According to r²SCAN+D4, AgHg2InS4 in Cm (remark: doubtful: it includes the strain energy of another functional's geometry) has a formation energy of -0.40 eV/atom.

At the r²SCAN+rVV10 level, Sn6H12N3OP in R3m shows a formation energy of 0.18 eV/atom.

At the PET-OMat-S (machine-learned potential) level, Y3ScGeBiSe2 in Pm shows a formation energy of -1.30 eV/atom.

At the r2SCAN meta-GGA level, Cu2Ga2Se2TeS in P1 shows a formation energy of -0.53 eV/atom.

At the SG4 level, RbY2TlSe4 in P-6m2 shows a formation energy of -1.52 eV/atom.

According to DFT-LDA, RbKMgSnTe4 in P4222 has a formation energy of -0.71 eV/atom.

At the PET-OMAD-S (machine-learned potential) level, SrMgSn2Se4 in Cmmm shows a formation energy of -1.04 eV/atom.

According to r2SCAN meta-GGA, AgHg2AlS4 in I-42m has a formation energy of -0.55 eV/atom.

According to BEEF-vdW, MoPt3S8 in C2/m (remark: doubtful: it includes the strain energy of another functional's geometry) has a formation energy of -0.35 eV/atom.

According to r2SCAN meta-GGA, Pb3GeSe4 in I4/mmm has a formation energy of -0.50 eV/atom.

At the SevenNet-0 (machine-learned potential) level, MnFePt3Ni3 in C2/m shows a formation energy of -0.17 eV/atom.

At the PET-OMAD-S (machine-learned potential) level, C40 TaGe2 shows a formation energy of -0.32 eV/atom.

At the RPA@PBEsol level, L12 Fe3Pt in Pm-3m (remark: doubtful: it includes the strain energy of another functional's geometry) shows a formation energy of -0.16 eV/atom.

According to r2SCAN meta-GGA, In3AlNAs3 in P3m1 has a formation energy of -0.21 eV/atom.

At the r2SCAN meta-GGA level, GaAl5SbAs5 in Pmm2 shows a formation energy of -0.53 eV/atom.

According to optB86b-vdW, WHfSiGe3 in C2 (remark: doubtful: it includes the strain energy of another functional's geometry) has a formation energy of -0.19 eV/atom.

According to SevenNet-0 (machine-learned potential), Sc4AuNi2Zn in R-3m has a formation energy of -0.55 eV/atom.

According to TM, Au8Zn3 in C2/m (remark: doubtful: it includes the strain energy of another functional's geometry) has a formation energy of -0.12 eV/atom.

At the r2SCAN meta-GGA level, Au7Al in P-1 shows a formation energy of -0.11 eV/atom.

At the vdW-DF3-opt2 level, Au8Zn2Cd in C2/m (remark: doubtful: it includes the strain energy of another functional's geometry) shows a formation energy of -0.14 eV/atom.

At the GGA-PBEsol level, ZnSc2GeO6 in P4/mmm shows a formation energy of -1.98 eV/atom.

At the PBEsol+D3 level, Ga3AlNSb3 in Pmm2 (remark: doubtful: it includes the strain energy of another functional's geometry) shows a formation energy of -0.03 eV/atom.

According to MS-PBEl, PtNi2Si in I-4m2 has a formation energy of -0.44 eV/atom.

At the r2SCAN meta-GGA level, Fe2MnNiGe8 in Immm (remark: doubtful) shows a formation energy of 0.16 eV/atom.

At the PET-MAD-S 1.6 (machine-learned potential) level, MgCdSe2 in P3m1 shows a formation energy of -1.12 eV/atom.

According to HSE06 hybrid DFT, Sr3WO6 in C2/m has a formation energy of -2.78 eV/atom.

According to HSE06 hybrid DFT, Hf2TiMoN2 in Amm2 has a formation energy of -1.09 eV/atom.

According to GGA-PBEsol, BaAg2SnSe4 in P2 has a formation energy of -0.63 eV/atom.

According to r2SCAN meta-GGA, Sr2ScTaO6 in P4/mmm has a formation energy of -3.46 eV/atom.

According to DFT-LDA, GeSiC2 in R3m has a formation energy of 0.30 eV/atom.

According to DFT-LDA, MnCo2Ni9 in P4/mmm (remark: doubtful: it includes the strain energy of another functional's geometry) has a formation energy of 0.01 eV/atom.

According to PET-OMat-S (machine-learned potential), CoNi2Al in P4/mmm has a formation energy of -0.33 eV/atom.